rhombohedral CuO6VW (R3) by r2SCAN+U -> bulk modulus 118 GPa
trigonal As2B3BaN3Zn2 (P321), neutral N monovacancy, N-rich by DFT-r2SCAN -> defect formation energy 7.44 eV
trigonal S4Ti3 (P-3m1) by r2SCAN+rVV10 -> volume 17.0 Å³/atom
orthorhombic Al2N4SiZn (Pmn21) by DD-RSH-CAM -> calculated band gap by DD-RSH-CAM 6.01 eV
NbBe2C2 (P-3m1) by DFT-r2SCAN -> net moment 0.00 μB/atom
triclinic Gd8O19Si4 (P1) by DFT-HSE06 -> calculated band gap 3.74 eV
orthorhombic BMoTa (Fmmm) by DFT-r2SCAN -> volume 12.8 Å³/atom
monoclinic AlGa3O16Sm4Sr4 (Cm) by DFT-r2SCAN -> holes' distance to the next band at their edge 0.15 eV